Formula & Symmetry & Case & Functional & Remark & Result \\
\hline
clean C54-TiSi$_2$(001) & - & MoCl5 adsorbed on a full inhibitor layer of (dimethylamino)trimethylsilane (bound by SiMe3(NMe2) → SiC3H9* + C2H6N*; 1.3 per nm²), simulation cell cross-section 1.57 nm² & r2SCAN+rVV10 & the slab has a lower form & shortest chlorine–titanium distance, from the molecule to the surface 2.34 Å; shortest molybdenum–silicon distance, from the molecule to the surface 2.50 Å; elevation of the precursor's Mo above the highest non-hydrogen atom of the undisturbed layer -1.4 Å; net charge of the adsorbed molecule by Bader charge analysis -2.02 e \\
gaseous diisopropyltellurium (Te(iPr)2) & - & Te atom (bonded to 2 C), single molecule in vacuum & r2SCAN on r2SCAN+rVV10 geometries & - & ground-state Bader charge of Te 0.30 e; Bader charge on Te in the core-hole state, including the charge of the hole 0.40 e \\
PSG with a cation fraction P/(P + Si) of 1/9 (model Si$_{32}$P$_4$O$_{74}$) & - & one NO molecule, lowest-energy site in one cell, centered 2.73 Å from the nearest atom of the pristine glass, shortest contact N–O 2.63 Å & r2SCAN on r2SCAN+rVV10 geometries & not checked against measurements; the glass is a bond-switching model; the search can miss sites where the gas takes an electron or reacts & solution energy (relative to the free gas, negative if bound) -0.10 eV \\
reaction TiF$_4$(C$_2$H$_4$)(g) + e⁻ → TiF$_3$(C$_2$H$_4$)⁺(g) + F(g) + 2e⁻ & - & - & ωB97M-V//ωB97X-D3(BJ) & not checked against measurements & 0 K thermochemical threshold energy 13.08 eV \\
amorphous indium zinc oxide with an atomic In:Zn ratio of 1:3 & - & Zn atom (bonded to 4 O; to 5 O without the defect; 1.98 Å from the defect) at an O vacancy (charge +2; the missing O was bonded to 1 In and 3 Zn; nearest metals Zn at 2.0 Å, Zn at 2.3 Å, In at 2.6 Å, Zn at 2.7 Å and Zn at 3.3 Å) & r²SCAN & not checked against measurements; a learned potential made the glass; without the cell's charged background, about 0.2 eV higher per unit of positive charge; with the core hole its sign may differ & initial-state ΔBE(Zn 1s) vs. the Zn mean in the defect-free film 0.39 eV; initial-state zinc 1s core-electron binding energy minus that of the same atom without the defect 0.17 eV \\
amorphous indium gallium zinc oxide with an atomic ratio of In:Ga:Zn = 3:2:1 & - & In atom (bonded to 5 O at 2.06 to 2.20 Å), non-defective cell, melt-quench realization 1 & r2SCAN with semicore states & such values missed their lab check, which had only other elements; a learned potential made the glass; the sign means little, as η is near 1 & nuclear quadrupole interaction constant C_Q(¹¹⁵In) 124 MHz \\
gaseous GeOBr⁻ & - & singlet, anion of: bromooxogermanium & ωB97X-D3(BJ) & - & Ge Hirshfeld charge 0.06 e; O Hirshfeld charge -0.57 e; Br Hirshfeld charge -0.49 e \\
unsupported (011) nanosheet comprising 8 cationic layers of orthorhombic Pca21-Hf$_{0.5}$Zr$_{0.5}$O$_2$ & - & polar c axis, layer-by-layer Hf/Zr ordering, 1 adsorbed HF per face per 37 Å² surface unit cell & r2SCAN+rVV10 & not checked against measurements; it may have no barrier to the lower form; only metastable & interlayer relaxation between cation layers 1 and 2 relative to the bulk (numbered from the positive polar surface) -17.3 %; interlayer relaxation between cation layers 2 and 3 relative to the bulk (numbered from the positive polar surface) 10.1 %; interlayer relaxation between cation layers 3 and 4 relative to the bulk (numbered from the positive polar surface) -3.4 %; interlayer relaxation between cation layers 4 and 5 relative to the bulk (numbered from the positive polar surface) 6.1 %; interlayer relaxation between cation layers 5 and 6 relative to the bulk (numbered from the positive polar surface) -5.9 %; interlayer relaxation between cation layers 6 and 7 relative to the bulk (numbered from the positive polar surface) 8.2 % \\
reaction Mo((CH3)3CN)2Cl2* → Mo((CH3)3CN)2Cl* + Cl* on Mo(110) & - & - & RPBE//rev-vdW-DF2 & it probably has a faster way to split; an earlier saddle may be higher & forward barrier E$_a$,fwd, referenced to the adsorbed reactant 0.56 eV; E$_{TS}$ − E(gas-phase reactant) -1.76 eV \\
an isolated pair of neutral N and In atoms & - & lowest electronic state found, classical scattering by the repulsive part of the potential, N striking In at rest, by laboratory energy & scalar-relativistic r2SCAN & not checked against measurements & nuclear stopping cross section at 112 eV 60.7 eV Å²; nuclear stopping cross section at 337 eV 106 eV Å²; nuclear stopping cross section at 1122 eV 177 eV Å²; nuclear stopping cross section at 3366 eV 236 eV Å² \\
the gas-phase ligand exchange SiH(CH3)3 + Si2H6 → SiH2(CH3)2 + CH3SiH2SiH3 & - & - & ωB97M-V//ωB97X-D3(BJ) & not checked against measurements & enthalpy of the singlet transition state relative to the separated reactants at 298 K 289.4 kJ/mol \\
gaseous Mo(MeCp)(CO)2 & - & name: dicarbonyl(methylcyclopentadienyl)molybdenum & ωB97M-V//ωB97X-D3(BJ) & a ground state's spin is unsure; spin-contaminated & cation relaxation energy (E$_{relaxed}$ − E$_{neutral}$ geometry) -0.31 eV \\
low-density amorphous InGaZnO$_4$ (4.75 g/cm³) & - & O atom (bonded to 2 Ga and 1 Zn; 2.99 Å from the defect) at an O vacancy holding one H (charge +1; as H on metal; the missing O was bonded to 1 Ga and 3 Zn; nearest metals Ga at 1.7 Å, Zn at 2.0 Å, Zn at 2.3 Å, Zn at 2.6 Å and Ga at 3.8 Å) & r²SCAN & such values missed their lab check; a learned potential made the glass & ¹⁷O quadrupole coupling constant (C_Q) 3.76 MHz; EFG tensor asymmetry 0.62 \\
Si2N2O & Cmc21 & O on N's site next to a vacancy of Si, in its lowest form at each charge & HSE & not checked against measurements & (0/-) thermodynamic transition level above the valence band edge 1.97 eV; pressure coefficient of ε(0/-1) − E$_V$ 11 meV/GPa; pressure coefficient of the (0/-1) transition level relative to the conduction band, as depth below the CBM 46 meV/GPa \\
monoclinic HfO$_2$ & - & C$_\text{O}$-F$_\text{O}$ complex, charge 0, spin 1/2, on the O site with 4 Hf at a mean 2.20 Å and the O site with 3 Hf at a mean 2.08 Å, about C1 symmetry, nucleus: O with 4 Hf at 2.15 to 2.29 Å, 2.57 Å from the atom with the most spin & HSE & this charge is never the stable one & N$_p$↑ − N$_p$↓ in the atom's PAW sphere 0.048 electrons \\
bond-breaking step that turns adsorbed SiClCH3 into adsorbed SiCH3 plus chlorine adatom on Co/Si-terminated CoSi(100) & - & - & harmonic transition-state theory on RPBE//rev-vdW-DF2 & - & log10 of the forward rate coefficient in s⁻¹ at 200 °C 11.0; log10 of the forward rate coefficient in s⁻¹ at 300 °C 11.3; log10 of the forward rate coefficient in s⁻¹ at 400 °C 11.6; lg(k$_{rev}$/s⁻¹) at 300 °C, site-normalised, unit coverages 11.3 \\
Hf in place of Al at the 180° domain wall on (10-10) in wurtzite AlN & - & the zigzag inversion boundary IDB*, charge +1, one defect per 93 Å² of wall, wall moving held flat & HSE06 on r2SCAN+rVV10 geometries & not checked against measurements; uncorrected for its images' field, which can attract the wall & easier-direction activation barrier for a domain-wall step across the defect 2.808 eV; barrier to the wall stepping through the defect in the less favourable direction 2.835 eV; overall energy barrier for the domain wall to pass the defect, easier direction 3.134 eV; highest overall energy barrier for domain-wall motion past the defect in the harder direction 3.155 eV \\
ferroelectric Pca2_1 Hf$_{0.5}$Zr$_{0.5}$O$_2$(111) film sandwiched between Ru(0001) electrodes under short-circuit conditions & - & 6 cation planes thick, ordered alloy, hcp Ru strained to fit the film, abrupt single-domain model, polarization counted from cubic fluorite, with 1/2 O removed for each outermost cation at its top interface, polarized away from the top interface, at the interface that the polarization points toward & r2SCAN+rVV10 & not checked against measurements & Hf(film)–Ru(electrode) contacts per unit interface area 13.3 per nm²; closest Hf(film)···Ru(electrode) contact 2.97 Å; avg. contact length, film Hf to electrode Ru 3.28 Å \\
Pca2₁ HfO$_2$ with Sc on 6.25% and Ta on 6.25% of the cation sites & - & zero stress, single Hf$_{28}$Sc$_2$Ta$_2$O$_{64}$ SQS cell, homogeneous polarization switching with polar and spacer layers interchanged & LDA & not checked against measurements & switching barrier E$_b$ 125.2 meV per formula unit; energy of the switched state referenced to the as-built state, dopants staying on the same sites 1.0 meV per formula unit; P$_s$ = ΔP/2 along the c axis 57.2 μC cm⁻² \\
non-crystalline SiO$_2$ with 4.1 surface OH groups per square nanometer & - & tris(acetylacetonato)iridium adsorbed on a full inhibitor layer of (dimethylamino)trimethylsilane (bound by SiMe3(NMe2) + H* → SiC3H9* + C2H7N; 2.8 per nm²), less one molecule per cell,, simulation cell cross-section 1.45 nm² & optB88-vdW//r2SCAN+rVV10 & not checked against measurements; one patch of a glass that a learned potential made; the slab has a lower form & molecular adsorption energy (negative if bound) -1.14 eV \\
Cu2O(100) with 5.6 bridging OH per nm² (a model of copper's native oxide) & - & reaction Ru(EtCp)2 → C14H17Ru* + H* (by C-H scission; Ru(EtCp)2 = bis(ethylcyclopentadienyl)ruthenium) at a full inhibitor layer of butylphosphonic acid (bound by BuPO3H2 + OH* → PC4H10O3* + H2O; 5.6 per nm²), less one molecule per cell,, 1.43 nm² cell & optB88-vdW//r2SCAN+rVV10 & not checked against measurements; a surface atom is drawn up, over an unknown barrier; from a constrained structure, not a true saddle; the reference layer relaxed to a lower form & energy of the transition state with respect to the separated reactants 2.57 eV; activation barrier relative to the adsorbed state 3.56 eV; transition-state energy difference between the inhibited and uninhibited surfaces (inhibited − uninhibited, each at its best site) 2.08 eV \\
polar orthorhombic (Pca21) HfO2 with Ca on 3.12% of the cation sites and compensating vacancies on 1.56% of the O sites & - & (001) film at -1% biaxial strain, one quasi-random Hf31CaO63 cell & r2SCAN+rVV10 & not checked against measurements & mean static dielectric constant at fixed strain 20.1; ε$_{zz}$^S (static, z along the film normal) 21.3; mean optical dielectric constant 4.68; ε$_{11}$^S (static, a = long axis) 18.0; ε$_b$ at fixed strain (static) 21.0; polar-axis (c) static dielectric constant, strain-clamped 21.3 \\
amorphous In$_2$O$_3$ & - & In atom (bonded to 5 O; 3.78 Å from the defect) at an O vacancy holding two H (charge 0; as two H on metals; the missing O was bonded to 4 In; nearest metals In at 1.8 Å, In at 2.4 Å, In at 2.5 Å, In at 3.1 Å and In at 3.7 Å) & HSE06 on r2SCAN geometries & such values missed their lab check, which had only other elements; a learned potential made the glass; the sign means little, as η is near 1 & nuclear quadrupole interaction constant C_Q(¹¹⁵In) -133 MHz \\
gas-phase reaction BH3(NH2Me) → BH3 + MeNH2 & - & - & a collision-limit estimate on ωB97M(2)//PBE0-D3(BJ) & not checked against measurements & upper bound on log10(k∞/s⁻¹) at 200 °C 2.2; upper bound on log10(k∞/s⁻¹) at 300 °C 4.9; upper bound on log10(k∞/s⁻¹) at 400 °C 6.8 \\
[Cu(C$_6$H$_5$O)(H$_2$O)$_5$]⁺ in aqueous solution & - & octahedral, doublet, ligand bound by 1 phenolic O; ligand, in any protonation state: phenolate & B3LYP-D4/C-PCM with no outer waters & - & bond length from Cu to the ligand's phenolic O 1.905 Å; shortest Cu–O(water) distance 2.051 Å; maximum Cu–O(water) bond length 2.272 Å \\
amorphous indium gallium zinc oxide with an atomic ratio of In:Ga:Zn = 5:1:3 & - & O atom (bonded to 1 In, 1 Ga and 2 Zn; to 1 In, 1 Ga and 1 Zn without the defect; 3.92 Å from the defect) at an O vacancy (charge 0; the missing O was bonded to 4 In; nearest metals In at 1.7 Å, In at 1.9 Å, In at 2.1 Å, In at 2.6 Å and Zn at 3.2 Å) & HSE06 on r2SCAN geometries & such values missed their lab check; a learned potential made the glass; it may ionize in a larger cell; the sign means little, as η is near 1 & ¹⁷O quadrupole coupling constant (C_Q) -3.39 MHz \\
S_Ni substitutional defect 3.8 Å beneath the Ni-terminated (100) surface of δ-Ni$_2$Si & - & axis convention b < a < c, S relaxes away from the substitutional site & RPBE on rescaled rev-vdW-DF2 geometries & the same calculation in rev-vdW-DF2 missed its lab check on pure metals; the clean slab may be magnetic & substitutional defect formation energy E$_f$ (μ_S from gas-phase H$_2$S minus H$_2$, μ_Ni from the ferromagnetic elemental solid) 2.34 eV \\
c-BAs & - & point defect O$_\text{As}$, net charge -1, 2 unpaired e⁻, O relaxes away from the ideal site, 1E20 defects/cc, no scattering by free electrons or holes & r2SCAN + T-matrix and Boltzmann transport & this method missed its lab check on dopants that give free carriers; leaves out scattering by the defect's spin or reorientation & lattice thermal conductivity suppression (1 − κ$_L$/κ$_L$,0) at room temperature 92 %; Δ(1/κ) at room temperature 8.2 m K/kW \\
Al$_5$W & P6$_3$22, no. 182 & 0.2 atomic percent excess aluminum & RPBE + dilute-defect thermodynamics & the same calculation in r2SCAN missed its lab check on diffusion in compounds; a lower path may exist & effective activation energy for diffusion along c via the W antisite-vacancy pair at 300 °C (formation + migration) 6.34 eV \\
alpha-BeO & - & point defect In$_\text{Be}$ & r²SCAN & - & shortest In–O bond length, q = -3 2.19 Å; displacement of In from the lattice site in charge state -3 0.24 Å \\
gas-phase dissociative electron attachment e⁻ + SbH2(NHMe) → SbH(NHMe)⁻ + H & - & - & PBE0-D3(BJ)//ωB97X-D3(BJ) & not checked against measurements & 0 K thermochemical threshold energy 1.55 eV \\
dissociation of adsorbed CH$_2$CH into adsorbed CH$_2$ and CH on Si-terminated ZrSi$_2$(021) (lattice parameters c < a < b) & - & - & harmonic transition-state theory on rev-vdW-DF2 & this method missed its lab check on barriers & log10 of the forward rate coefficient in s⁻¹ at 200 °C 3.8; log10 of the forward rate coefficient in s⁻¹ at 300 °C 5.4; log10 of the forward rate coefficient in s⁻¹ at 400 °C 6.5; lg(k$_{rev}$/s⁻¹) at 300 °C, site-normalised, unit coverages 3.1 \\